r2SCAN gives tetragonal Hf₃Ge₂ (100) in P4/mbm, No. 127 (7.2 Å thin film) (remark: doubtful: it includes the strain energy of another functional's geometry) a specific surface energy of 2.31 J/m².
PBE predicts that anti-K2NiF4-type Ca₄P₂O (100) (11.3 Å thin film) has a specific surface energy of 0.88 J/m².
r2SCAN predicts that orthorhombic HfTa₂ZrNbC₅ (010) in Imm2, No. 44 (4.5 Å thin film) (remark: doubtful: it includes the strain energy of another functional's geometry) has a specific surface energy of 1.82 J/m².
PET-OMat-S+D3(BJ) (machine-learned potential) predicts that monoclinic In₂ScAlN₄ (010) in Cm, No. 8 (6.9 Å thin film) has a specific surface energy of 1.69 J/m².
AM05 gives MnP-type NiSi (001) in Pnma, No. 62 (11.2 Å thin film) (remark: doubtful: it includes the strain energy of another functional's geometry) a specific surface energy of 2.21 J/m².
SevenNet-0 (machine-learned potential) predicts that the (001) surface of β-Ga2O3 in C2/m (11.3 Å film) has a specific surface energy of 0.97 J/m².
PBEsol gives the (100) surface of tetragonal WO3 in P4/ncc (10.5 Å film) a specific surface energy of 0.91 J/m².
r2SCAN gives the (11-20) surface of AgCuAl2 in R3m (5.8 Å film) (remark: doubtful: it includes the strain energy of another functional's geometry) a specific surface energy of 1.08 J/m².
LDA gives orthorhombic Ga₂InP₂As (010) in Imm2, No. 44 (18.0 Å thin film) (remark: doubtful: it includes the strain energy of another functional's geometry) a specific surface energy of 0.95 J/m².
MACE-MPA-0 (machine-learned potential) gives the (010) surface of Cd2Hg3Se2Te3 in Cm (9.2 Å film) a specific surface energy of 0.12 J/m².
rigid-ion Morse (force field) predicts that tetragonal MgZnO₂ (110) in P4/mmm, No. 123 (10.5 Å thin film) has a specific surface energy of 1.05 J/m².
PET-MAD-S 1.6 (machine-learned potential) gives the (001) surface of rutile SnO2 in P42/mnm (8.1 Å film) a specific surface energy of 2.20 J/m².
PW91 predicts that wurtzite MgSe (11-20) in P6₃mc, No. 186 (6.3 Å thin film) has a specific surface energy of 0.48 J/m².
PBE predicts that orthorhombic WTa₃O₈ (010) in Cmmm, No. 65 (7.1 Å thin film) has a specific surface energy of 1.12 J/m².
PW91 gives the (11-20) surface of Ti in P6/mmm (9.0 Å film) a specific surface energy of 2.12 J/m². As measured, Ti (phase not stated) has a mean surface energy of 1.7 J/m² (high temperature, printed temperature unit doubtful).
PBE gives cubic CdTe (110) (11.4 Å thin film) (remark: doubtful: it includes the strain energy of another functional's geometry) a specific surface energy of 0.20 J/m².